{"formula": "a free-standing (001) film of 2 cation layers cut from α-PbO2-type (Pbcn) TiO2", "case": "indexed on a 4.5 × 5.5 × 4.9 Å cell, bare", "xc": "r²SCAN+rVV10", "remark": "not checked against measurements; the film left that phase as it relaxed, and what it became depends on the search; these methods wrongly put other TiO2 phases below rutile", "energy relative to bulk rutile (P42/mnm) [meV per cation]": 881.9}